Task: estimate the r2SCAN+rVV10 result for one H2O molecule in non-crystalline As₂Se₃ (diffusion bottleneck in a single cell, its center 2.07 Å from the closest atom of the guest-free glass, closest contact d(H–Se) = 2.15 Å) (remark: a learned potential made the glass; one of the path's saddles is unconfirmed, so the barrier may be too low; a lower path may be missing).
Answer: jump distance 3.7 Å, maximum net displacement of a glass atom in the jump over the barrier 1.1 Å, ETS − E(shallower site) for that single hop at coarser settings 0.36 eV and energy barrier for that single jump from its lower-energy side at coarser settings 0.39 eV

Q: What does r2SCAN+rVV10 give for one H2O molecule in non-crystalline La₂Si₂O₇ (at one cell's bottleneck, in a ring of 2 La, 3 Si and 5 O atoms, centred 1.29 Å from the nearest atom of the undisturbed glass, closest contact H to O 1.82 Å) (remark: a learned potential made the glass; bonds of the glass change; for the intact gas, which may also react with the glass; a lower path may be missing)?
A: The jump distance is 2.3 Å, the maximum net displacement of a glass atom in the jump over the barrier is 0.8 Å, the ETS − E(shallower site) for that single hop at coarser settings is 0.31 eV and the energy barrier for that single jump from its lower-energy side at coarser settings is 0.64 eV.

Q: What does r2SCAN+rVV10 give for one N2 molecule in non-crystalline LaAlO₃ (at one cell's bottleneck, in a ring of 2 Al, 2 La and 4 O atoms, centred 1.54 Å from the nearest atom of the undisturbed glass, closest contact N to O 2.32 Å) (remark: a learned potential made the glass; bonds of the glass change; a lower path may be missing)?
A: The jump distance is 5.3 Å, the maximum net displacement of a glass atom in the jump over the barrier is 1.6 Å, the ETS − E(shallower site) for that single hop at coarser settings is 1.45 eV and the energy barrier for that single jump from its lower-energy side at coarser settings is 2.48 eV.

Q: What does r2SCAN+rVV10 give for one N2 molecule in non-crystalline Zr₂Al₂O₇ (diffusion bottleneck in a single cell, its center 1.51 Å from the closest atom of the guest-free glass, closest contact d(N–O) = 2.17 Å) (remark: a learned potential made the glass; bonds of the glass change; for the intact gas, which may also react with the glass; the gas is partly an ion, which semilocal DFT favours; a lower path may be missing)?
A: The jump distance is 0.7 Å, the maximum net displacement of a glass atom in the jump over the barrier is 1.7 Å, the ETS − E(shallower site) for that single hop at coarser settings is 0.70 eV and the energy barrier for that single jump from its lower-energy side at coarser settings is 0.94 eV.

Task: estimate the r2SCAN+rVV10 result for one H2 molecule in non-crystalline ZrSiO₄ (at one cell's bottleneck, in a ring of 3 Zr, 2 Si and 5 O atoms, centred 1.6 Å from the nearest atom of the undisturbed glass, closest contact H to O 1.98 Å) (remark: a learned potential made the glass; bonds of the glass change).
Answer: jump distance 2.6 Å, maximum net displacement of a glass atom in the jump over the barrier 0.4 Å, ETS − E(shallower site) for that single hop at coarser settings 0.27 eV and energy barrier for that single jump from its lower-energy side at coarser settings 0.80 eV

Task: estimate the r2SCAN+rVV10 result for one Xe atom in amorphous SiO2 of ordinary density, built by bond switching (at one cell's bottleneck, in a ring of 7 Si and 7 O atoms, centred 2.21 Å from the nearest atom of the undisturbed glass, closest contact Xe to O 2.74 Å) (remark: the glass is a bond-switching model).
Answer: jump distance 5.7 Å, maximum net displacement of a glass atom in the jump over the barrier 0.6 Å, ETS − E(shallower site) for that single hop at coarser settings 1.47 eV and energy barrier for that single jump from its lower-energy side at coarser settings 2.65 eV

Task: estimate the r2SCAN+rVV10 result for one N2 molecule in non-crystalline Y₂O₃ (at one cell's bottleneck, in a ring of 4 Y and 4 O atoms, centred 1.91 Å from the nearest atom of the undisturbed glass, closest contact N to O 2.32 Å) (remark: a learned potential made the glass).
Answer: jump distance 4.4 Å, maximum net displacement of a glass atom in the jump over the barrier 1.4 Å, ETS − E(shallower site) for that single hop at coarser settings 0.99 eV and energy barrier for that single jump from its lower-energy side at coarser settings 1.71 eV

Q: What does r2SCAN+rVV10 give for one Xe atom in amorphous SiBCN with 8 at.% H (Si₂₈B₂₄N₅₄C₈H₁₀ model) (at one cell's bottleneck, in a ring of 8 Si, 3 B and 11 N atoms, centred 1.71 Å from the nearest atom of the undisturbed glass, closest contact Xe to H 2.51 Å) (remark: the glass is a bond-switching model)?
A: The jump distance is 6.0 Å, the maximum net displacement of a glass atom in the jump over the barrier is 0.5 Å, the ETS − E(shallower site) for that single hop at coarser settings is 3.46 eV and the energy barrier for that single jump from its lower-energy side at coarser settings is 3.47 eV.

Task: estimate the r2SCAN+rVV10 result for one Ar atom in non-crystalline Ta₃N₅ (at one cell's bottleneck, in a ring of 5 Ta and 5 N atoms, centred 1.78 Å from the nearest atom of the undisturbed glass, closest contact Ar to N 2.44 Å) (remark: a learned potential made the glass; bonds of the glass change; a lower path may be missing).
Answer: jump distance 3.2 Å, maximum net displacement of a glass atom in the jump over the barrier 1.7 Å, ETS − E(shallower site) for that single hop at coarser settings 0.86 eV and energy barrier for that single jump from its lower-energy side at coarser settings 2.92 eV